{"compound": "ordered Rb₀.₅K₁.₅PaSe₃", "space_group": "C2/m", "method": "r2SCAN+rVV10", "magnitude of the Pa spin magnetic moment with spin-orbit coupling [Bohr magnetons]": 0.86}
{"compound": "ScF3", "space_group": "Pm-3m", "method": "DFT-r2SCAN", "conduction-band density-of-states effective mass [m_e]": 7.5, "electron effective density of states (Nc) at room temperature [cm^-3]": 5.1e+20, "energy distance from the lowest conduction band to the next [eV]": 0.00, "effective mass of holes [m_e]": 4.1, "valence-band density-of-states effective mass [m_e]": 17, "effective valence band density of states (300 K) [cm^-3]": 1.8e+21}